{"formula": "GaAsP (P content 12.5%)/Al0.375Ga0.625As0.5P0.5 heterojunction, coherently strained to (001)-oriented GaAs", "xc": "HSE06 with spin–orbit coupling", "electron barrier from the first layer into the second [eV]": 0.117, "hole barrier from the first layer into the second [eV]": 0.339, "theoretical first layer's gap [eV]": 1.401, "theoretical second layer's gap [eV]": 1.857}